Calculated properties

## additional O atom in a-Ru$_{50}$Ta$_{50}$, mean over cells, at the most stable site
r2SCAN results
remark: a learned potential made the glass
distance from O to the nearest host atom: 2.07 Å
coordination number of O: 4.7

## additional O atom in a-W$_{2}$C, mean over cells, at the highest saddle of the easiest endless path
r2SCAN results
remark: a learned potential made the glass
distance from O to the nearest host atom: 1.94 Å
coordination number of O: 4.3

## additional O atom in a-Al$_{60}$Ti$_{40}$, mean over cells, at the highest saddle of the easiest endless path
r2SCAN results
remark: a learned potential made the glass
distance from O to the nearest host atom: 1.85 Å
coordination number of O: 4